Calculated properties

r²SCAN+rVV10 run on bare TiO2 anatase (101) surface, surface Ti atom (bonded to 5 O, and to N of the adsorbate; 0.7 Å below the adsorbate-free surface's top heavy atom) beside intact adsorbed NH3, adsorbed at a surface density of 0.86 × 10¹⁴ per cm² finished: smallest bonded Ti–O distance = 1.83 Å, d_max(Ti–O) = 2.04 Å, Ti–N(ads) bond length = 2.26 Å